transition-state theory on optB88-vdW//r2SCAN+rVV10 gives the reaction O-H* + SiMe2(nOct)(NMe2) → O-SiMe2(nOct)* + HNMe2 (SiMe2(nOct)(NMe2) = (dimethylamino)dimethyl(octyl)silane) on amorphous SiO2 with 4.1 OH/nm² (2.90 nm² surface unit cell, gas-phase pressure of 10 Pa) (remark: r2SCAN+rVV10 missed its lab check on sticking probabilities; a lower path may exist; crowded by its periodic images; no saddle was found; one patch of a glass that a learned potential made; the slab has a lower form) a log10 of the net rate per site in s⁻¹, ignoring competing reactions (150 °C) of 3.0, a log10 of the net rate per site in s⁻¹, ignoring competing reactions (250 °C) of 3.9, a log10 of the net rate per site in s⁻¹, ignoring competing reactions (350 °C) of 3.1 and a log10 of the net rate per site in s⁻¹, ignoring competing reactions (450 °C) of 2.2.
transition-state theory on r2SCAN+rVV10 gives the reaction N-H* + Ru(EtCp)2 → N-Ru(EtCp)* + EtCpH (Ru(EtCp)2 = bis(ethylcyclopentadienyl)ruthenium) at a full inhibitor layer of pivalic acid (bound by tBuCOOH + NH2* → C5H9O2* + NH3; 3.4 per nm²), less one molecule per cell, on amorphous Si3N4 with 4.3 NH2 and 4.3 NH per nm² (1.16 nm² cell, gas at 10 Pa) (remark: not checked against measurements; a higher saddle may lie on the way; its edge-sharing tetrahedra may be unusually reactive; one patch of a glass that a learned potential made; the slab has a lower form; with estimated vibrations) a log10 of the net rate per site in s⁻¹, ignoring competing reactions (150 °C) of -39.6, a log10 of the net rate per site in s⁻¹, ignoring competing reactions (250 °C) of -32.3 and a log10 of the net rate per site in s⁻¹, ignoring competing reactions (350 °C) of -27.4.
transition-state theory on optB88-vdW//r2SCAN+rVV10 gives the reaction Hf(NEtMe)4 → Hf(NEtMe)3* + NEtMe* (Hf(NEtMe)4 = tetrakis(ethylmethylamido)hafnium) on amorphous Al2O3 with 7.2 OH/nm² (2.22 nm² surface unit cell, gas-phase pressure of 10 Pa) (remark: r2SCAN+rVV10 missed its lab check on sticking probabilities; includes a surface proton's move; one patch of a glass that a learned potential made; the product can fall back, so it assumes a further step that takes 1 s; the slab has a lower form; with estimated vibrations) a log10 of the net rate per site in s⁻¹, ignoring competing reactions (150 °C) of -0.4, a log10 of the net rate per site in s⁻¹, ignoring competing reactions (250 °C) of -2.9, a log10 of the net rate per site in s⁻¹, ignoring competing reactions (350 °C) of -5.3 and a log10 of the net rate per site in s⁻¹, ignoring competing reactions (450 °C) of -7.0.
transition-state theory on optB88-vdW//r2SCAN+rVV10 predicts that the reaction Hf(OtBu)4 → C16H35HfO4* + H* (by C-H scission; Hf(OtBu)4 = tetrakis(tert-butoxo)hafnium) at a full inhibitor layer of acetylacetone (enol) (bound by Hacac → C5H7O2* + ½ H2; 2.5 per nm²), less one molecule per cell, on bare Ru(0001) surface (1.57 nm² surface unit cell, gas-phase pressure of 10 Pa) (remark: not checked against measurements; assumes that the H is carried off; with estimated vibrations) has a log10 of the net rate per site in s⁻¹, ignoring competing reactions (150 °C) of -0.3, a log10 of the net rate per site in s⁻¹, ignoring competing reactions (250 °C) of -1.1 and a log10 of the net rate per site in s⁻¹, ignoring competing reactions (350 °C) of -1.8.
transition-state theory on r2SCAN+rVV10 gives the reaction Ru(tmm)(CO)3 → Ru(tmm)(CO)2* + CO (Ru(tmm)(CO)3 = tricarbonyl(trimethylenemethane)ruthenium) at a full inhibitor layer of butylphosphonic acid (bound by BuPO3H2 + OH* → PC4H10O3* + H2O; 3.3 per nm²), less one molecule per cell, on amorphous HfO2 with 6.7 OH/nm² (1.19 nm² surface unit cell, gas-phase pressure of 10 Pa) (remark: not checked against measurements; an unconfirmed saddle; one patch of a glass that a learned potential made; with estimated vibrations) a log10 of the net rate per site in s⁻¹, ignoring competing reactions (150 °C) of -17.4, a log10 of the net rate per site in s⁻¹, ignoring competing reactions (250 °C) of -14.1 and a log10 of the net rate per site in s⁻¹, ignoring competing reactions (350 °C) of -11.9.